DFT results

Within r²SCAN on HSE06 geometries, a copper atom occupying an aluminum lattice site in alpha-aluminum oxide (charge 0, spin 1, about C3 symmetry, nucleus: Al with 6 O at 1.86 to 1.97 Å, 2.64 Å from the atom with the most spin) is found to have a ²⁷Al quadrupolar coupling constant of 2.30 MHz and a Voronoi spin population of the atom of -0.003 electrons.

Within DD-PBE0 on HSE06 geometries, an arsenic atom occupying an aluminum lattice site in aluminum nitride (charge -1, spin 1/2, about Cs symmetry, nucleus: Al with 4 N at 1.88 to 1.90 Å, 5.07 Å from the atom with the most spin, mean of 2 alike) (remark: this charge is never the stable one) is found to have a ²⁷Al quadrupolar coupling constant of 1.61 MHz and a Voronoi spin population of the atom of 0.004 electrons.